Compound, Symmetry, Theory, Result
AlB2-type VB2, -, revPBE, D(E) averaged from about 0.4 eV below to about 0.4 eV above EF 0.389 states/eV per atom
Na, "R-3m, rhombohedral", AM05, D(E) averaged from about 0.4 eV below to about 0.4 eV above EF 0.475 states/eV per atom
fcc Ir, -, r2SCAN, D(E) averaged from about 0.4 eV below to about 0.4 eV above EF 0.920 states/eV per atom
LaRu3B2, P6/mmm, vdW-DF-cx, D(E) averaged from about 0.4 eV below to about 0.4 eV above EF 0.745 states/eV per atom
ZrTiC2, P4/mmm, PBEsol, D(E) averaged from about 0.4 eV below to about 0.4 eV above EF 0.170 states/eV per atom; VRH shear modulus G 173.4 GPa; modulus of elasticity (Hill average) 420.1 GPa; ω_max(Γ) of the simulation cell 639.8 cm⁻¹; ZrC–TiC mixing energy (Fm-3m endmembers as reference) 99.18 meV/atom; Hill-averaged Poisson ratio 0.211
YRu3B2, P6/mmm, vdW-DF-cx, D(E) averaged from about 0.4 eV below to about 0.4 eV above EF 0.677 states/eV per atom
delta-TiN, -, PW91, D(E) averaged from about 0.4 eV below to about 0.4 eV above EF 0.398 states/eV per atom
TiRu2, "I4/mcm, tetragonal", LDA, D(E) averaged from about 0.4 eV below to about 0.4 eV above EF 1.069 states/eV per atom